Simulation summary

Formula & Method & Work of separation [J/m²] & Shortest distance across [Å] & Interface dipole [eV] \\
\hline
R3c ZnSnO3(11-20) on Fd-3m Si(110) & r2SCAN+rVV10 & 3.17 & 1.67 & 0.362 \\
monoclinic Te2O5(100) on rhombohedral CaGa2As2(10-14) & r2SCAN+rVV10 & 1.84 & 1.80 & 2.94 \\